Computed values

1. ScAg3Zn8 (P3m1, #156): HSE03 (remark: doubtful) energy of mixing from ScZn2 and AgZn2 in the P63/mmc structure -11.76 meV/atom
2. Sr2Pt4Ga3Si (C222, #21), Zn atom occupying a Ga lattice site (ZnGa) (4-fold site), 1 in 9: GGA-PBEsol density of states within about 0.4 eV of the Fermi level 0.440 states/eV per atom
3. VNi2Al (P4/mmm), neutral V vacancy, 32-atom cell: r²SCAN mean outward shift of the defect site's first shell of neighbours -0.018 Å, largest shift of a host atom 0.030 Å
4. wurtzite InAs (P63mc): PET-OMat-S (machine-learned potential) elastic constant C44 21.41 GPa, Poisson's ratio (Hill average) 0.277, longitudinal speed of sound in a polycrystal 3.899 km/s, transverse speed of sound in a polycrystal 2.167 km/s, elastic Debye temperature 232.0 K; vs experimental value: InAs (F-43m): Poisson's ratio 0.28 (polycrystal), longitudinal speed of sound 4.2 km/s, transverse speed of sound 2.35 km/s; InAs (cubic, F-43m): Debye temperature 248 K (300 K)